DFT results

| Compound | Symmetry | System | Method | Remark | Result |
|---|---|---|---|---|---|
| Mo3Nb2Ti(0 1 0) | Amm2, orthorhombic | 11.4 Å slab | r2SCAN | - | work function Φ 4.58 eV |
| CuInSn(1 0 0) | P4/nmm, tetragonal | 11.2 Å slab | N12 | - | specific surface energy 0.63 J/m² |
| C40 CrSi2 | P6222 | Te substituting for Cr, 8.33% Te | r2SCAN | - | a 4.460 angstrom; lattice constant c 6.378 angstrom; average bond length at the dopant site (10 nearest neighbors) 2.680 angstrom; ΔV/V (per-atom volumes) 5.445 % |
| Ca6InO8 | Fm-3m, cubic | neutral missing O atom (v_O) (5-fold site), 30 atoms per supercell | LDA | - | electronic density of states near the Fermi level (within about 0.4 eV) 0.001 states/eV per atom |
| Sc2In3GaN6 | C2/m | neutral Ga-on-In antisite (site 1 of 2), 36-atom cell, from the pure elements | HSE06 | doubtful: it includes the strain energy of another functional's geometry | ΔEf -0.50 eV |
| BiGaO3 | Pcca | (001) surface, 9.9 Å film | HSE06 | - | calculated Eg 2.89 eV |
| lithium niobate-type MgO3Ti | - | Bi atom occupying a Ti lattice site (Bi_Ti), 1 in every 8 substituted | optB88-vdW | doubtful: it includes the strain energy of another functional's geometry | energy of substitution 8.15 eV |
| Al2NbNi(1 1 0) | P4/mmm, tetragonal | 10.1 Å slab | PBEsol | - | work function Φ 4.40 eV |
| Ru5Rh | P-6m2 | neutral Ru vacancy (site 1 of 3), 54-atom cell | PBEsol | - | electronic density of states near the Fermi level (within about 0.4 eV) 0.905 states/eV per atom |
| BeSe2Zn | Cm, monoclinic | neutral Se self-interstitial (Se_i), 32 atoms per supercell, pure elements as reference | SevenNet-l3i5+D3(BJ) (machine-learned potential) | - | ΔEf 1.91 eV |
| O4TaV(0 0 1) | P21/c, monoclinic | 5.0 Å slab | PET-OMat-S (machine-learned potential) | - | specific surface energy 1.20 J/m² |
| A15 SbV3 | - | Bi atom occupying a Sb lattice site (Bi_Sb), 1 in every 8 substituted | r2SCAN | - | electronic density of states near the Fermi level (within about 0.4 eV) 0.680 states/eV per atom |
| Li2MgS2Se2Si | C2, monoclinic | - | PBEsol | - | mean separation ⟨d⟩ between sulfur and its 4 closest neighbors 2.350 angstrom; mean separation ⟨d⟩ between selenium and its 4 closest neighbors 2.471 angstrom |
| Co4Rh | P-6m2, hexagonal | - | PET-OMat-S (machine-learned potential) | - | GH 105.4 GPa; Young's modulus E in the Hill approximation 263.2 GPa; stiffness matrix element C11 334.7 GPa; stiffness matrix element C12 114.0 GPa; stiffness matrix element C13 81.21 GPa; stiffness matrix element C33 348.2 GPa |
| CdI2-type PdTe2 | - | I atom occupying a Te lattice site (I_Te), doped with 8.33% iodine | PBEsol+DMFT | - | maximum PM-phase persistent d-shell moment 0.042 μ_B; largest instantaneous d-electron local moment 0.821 μ_B |
| O8Sr2Zr3 | C2/m, monoclinic | - | MACE-MPA-0 (machine-learned potential) | - | bulk elastic modulus 98 GPa |